With HSE, we obtain for the Mg–vacancy pair in C [Fd-3m, cubic] a (0/+) CTL above the VBM of 0.36 eV, a (0/+) CTL below the CBM of 4.94 eV, a (−/0) CTL above the VBM of 2.34 eV, a (−/0) CTL below the CBM of 2.97 eV, a (2−/−) CTL above the VBM of 3.07 eV and a (2−/−) CTL below the CBM of 2.23 eV.
With r2SCAN with HSE06 band edges, we obtain for La at the Hg position in wurtzstannite Cu2HgGeS4 a (0/+) CTL above the VBM of 1.18 eV and a (0/+) CTL below the CBM of 0.01 eV.
Calculations on P at the N position complexed with Mn at the Ga position in wurtzite GaN with r²SCAN yield a (+/2+) CTL above the VBM of 0.37 eV, a (0/+) CTL above the VBM of 0.99 eV and a (−/0) CTL above the VBM of 2.07 eV.
With HSE, we obtain for an O monovacancy in NaVO2F2 [P2_1, monoclinic] (position 2a, x/a = 0.22, y/b = 0.04, z/c = 0.56) (remark: further charges may be stable) a (+/2+) CTL above the VBM of 2.45 eV and a (+/2+) CTL below the CBM of 1.41 eV.
With r²SCAN, we obtain for a Si monovacancy complexed with B at the C position in 3C-SiC [F-43m, cubic] (remark: B_C–v_Si(+1) can rearrange into a lower defect; B_C–v_Si(0) can rearrange into a lower defect) a (0/+) CTL above the VBM of -0.05 eV.
With HSE, we obtain for a beryllium divacancy in bromellite (BeO) (remark: v_Be–v_Be can rearrange into a lower defect) a (−/0) CTL above the VBM of 1.83 eV, a (−/0) CTL below the CBM of 7.75 eV, a (2−/−) CTL above the VBM of 2.41 eV and a (2−/−) CTL below the CBM of 7.17 eV.
With DD-RSH-CAM, we obtain for an O monovacancy in K2AgSb3O9 [Pn-3, cubic] (on the 12f position with (x, y, z) = (0.61, 0.25, 0.25)) (remark: further charges may be stable) a (+/2+) CTL above the VBM of 3.18 eV, a (+/2+) CTL below the CBM of 1.72 eV, a (0/+) CTL above the VBM of 3.37 eV and a (0/+) CTL below the CBM of 1.53 eV.
With r2SCAN with HSE06 band edges, we obtain for interstitial H in SrCF [C2/m, monoclinic] a (−/+) CTL above the VBM of 3.29 eV and a (−/+) CTL below the CBM of 1.72 eV.